Computed values

r²SCAN gives C incorporated on the O sublattice neighboring Sn incorporated on the Hf sublattice in baddeleyite-type HfO2 (on the O site with 3 Hf neighbours at a mean 2.08 Å, net spin 0 μB at charge +2 and 1 μB at charge +1, in a metastable form at charge +2) (remark: a lower electronic state was found; one charge is never the lowest (negative U); from an extrapolated curve; such barriers missed their lab check, and real ones can be far lower) a classical electron trapping barrier from configuration-coordinate potential energy curves, defect charge +2 before capture of 0.55 eV.
HSE06-D3(BJ)//r²SCAN+rVV10 gives the reaction O-Zr(NEtMe)3* → O-ZrH(NEtMe)2* + MeN=CHMe (β-hydride elimination; following O-H* + Zr(NEtMe)4 → O-Zr(NEtMe)3* + HNEtMe; the grafted Zr is bonded to one O and one OH of the surface) on α-cristobalite SiO2(101) with 4.9 single silanols per nm² (1.63 nm² cell) (remark: not checked against measurements) a reaction energy to the separated products of 2.35 eV, a reaction energy to the separated products, at the best site found of 2.11 eV, a surface reaction energy before desorption of the gaseous product of 1.34 eV and an energy required to desorb the gaseous product of 1.01 eV.